Task: estimate the DFT-PBEsol result for tetragonal Mg4Zn3O7 (space group I4/mmm, no. 139) (-1.5% biaxial strain in the (001) plane).
Answer: total energy per atom referenced to zero strain 4.244 meV atom⁻¹ and direction-averaged in-plane stress σip (positive for tension) -4.866 GPa

Q: What does DFT-PBEsol give for orthorhombic Cs3TaSe2Po2 (space group Fmm2, no. 42) (remark: doubtful)?
A: The a-axis lattice constant is 11.76 Å and the unit cell dimension b is 13.27 Å.

Task: estimate the DFT-HSE06 result for monoclinic Ba2AlTe4 (space group P21/m, no. 11).
Answer: theoretical band gap 0.0 eV

Q: What does DFT-PBEsol give for Ta2MoPt (space group Fm-3m)?
A: The theoretical band gap is 0.0 eV.